## unsupported 5-cation-layer HfO₂ (101) slab cleaved from the tetragonal P42/nmc phase, indices for (a, b, c) = (3.6, 3.6, 5.2) Å, substitutional NH on O sites, 2 per 45 Å² on each side
one-shot HSE06 on r2SCAN+rVV10 orbitals and geometries results
remark: not checked against measurements; it may have no barrier to the lower form; only metastable
surface energy (mean of both faces, relative to the crystal and free NH3 and H2O at 0 K): 1.85 J/m2
energy relative to the bulk monoclinic (P21/c) phase and free NH3 and H2O at 0 K: 671.2 meV per cation
energy change from the bare film (per O replaced by NH, taking up NH3 and giving off H2O, negative if favorable): 0.901 eV

## Si(100)-(2×1):H with one H per dimer atom, reaction Si-H* + MoO2Cl2 → Si-Cl* + MoHO2Cl at a full inhibitor layer of butylphosphonic acid (bound by BuPO3H2 + H* → PC4H10O3* + H2; 5.1 per nm²), supercell area 1.18 nm², p_gas = 10 Pa
transition-state theory on rev-vdW-DF2//r2SCAN+rVV10 results
remark: not checked against measurements; a higher saddle may lie on the way; from a constrained structure, not a true saddle; the true top may be higher; with estimated vibrations
log10 of the net rate per site in s⁻¹, ignoring competing reactions (250 °C): -25.6
log10 of the net rate per site in s⁻¹, ignoring competing reactions (400 °C): -19.9
log10 of the net rate per site in s⁻¹, ignoring competing reactions (550 °C): -16.3